Simulation summary

Calculations on an otherwise bare Y<sub>2</sub>O<sub>3</sub>(111) slab in the bixbyite structure carrying 4.6 adsorbed HBr per nm² (cell area 1.94 nm²) with r2SCAN+rVV10 (remark: a rebuilt layer, which a real surface needn't reach) yield a highest occupied state of the slab's upper half relative to the vacuum level of -7.08 eV and a lowest unoccupied state in the upper half of the slab, referenced to the vacuum level of -2.57 eV. Calculations on InP (110) surface, bare before adsorption, with 4.1 × 10¹⁴ O atoms/cm² adsorbed (cell area 1.47 nm²) with HSE06//r2SCAN+rVV10 (remark: a rebuilt layer, which a real surface needn't reach; r2SCAN+rVV10 missed its lab check on level shifts) yield a highest occupied state of the slab's upper half relative to the vacuum level of -5.58 eV and a lowest unoccupied state in the upper half of the slab, referenced to the vacuum level of -3.74 eV.